Simulation summary

Compound; Symmetry; Method; Result
MoBa2O4; Immm, #71; r2SCAN+U; mean atomic volume 15.8 Å^3/atom
Ba3Ru2P4; C2/c; DFT-r2SCAN; formation energy from the elements -1.10 eV atom⁻¹
Mo4MgO8; C2, #5; r2SCAN+U; compression modulus 111 GPa
BeB2C2; Pmc21, #26; DFT-r2SCAN; "modulus of rigidity (G) 141 GPa; modulus of elasticity 338 GPa"
Ga2NiLuS5; Pc, #7; r2SCAN+rVV10; mean atomic volume 20.4 Å^3/atom
Cr6Pt; R-3; DFT-r2SCAN; "mass density 8.70 g/cm^3; energy above the convex hull of competing phases 106 meV atom⁻¹; atomization energy per atom 3.83 eV atom⁻¹; total DOS at the Fermi energy 0.54 per eV per atom"
Fe3V4La3; P63/mmc, #194; DFT-r2SCAN; formation energy from the elements 0.23 eV atom⁻¹
Au5Ge2As3; P1, #1; r2SCAN+rVV10; "mass density 10.99 g/cm^3; energy above the convex hull of competing phases 44 meV atom⁻¹; atomization energy per atom 3.66 eV atom⁻¹; total DOS at the Fermi energy 0.11 per eV per atom"
ScGe3N5; Pbca; DFT-r2SCAN; formation energy from the elements -0.57 eV atom⁻¹
AuCd2SbS4; P-3m1, #164; DFT-r2SCAN; "modulus of rigidity (G) 13 GPa; modulus of elasticity 36 GPa"
GaCr3; Pm-3n, #223; DFT-r2SCAN; "maximum local magnetic moment 2.96 μB; magnetic polarization J 0.00 T; absolute DOS spin polarization at E_F 0.00 %; E(lowest non-FM order) − E(FM) -204 meV per magnetic atom"
Mg5La3Ca; P-6m2, #187; DFT-r2SCAN; formation energy from the elements -0.09 eV atom⁻¹
GaFe6H; R-3, #148; DFT-PBEsol; formation energy from the elements 0.01 eV atom⁻¹
Al9Fe21O40; C2, #5; r2SCAN+U; "maximum local magnetic moment 4.00 μB; magnetic polarization J 1.38 T; E(lowest non-FM order) − E(FM) -31 meV per magnetic atom"
Bi2UO6; Pca21; DFT-r2SCAN; mean atomic volume 15.3 Å^3/atom
ordered Ta0.25Nb0.75Mn2Sn(100) surface; Pm-3m, #221; DFT-PBEsol; surface energy per unit area 2.04 J m⁻²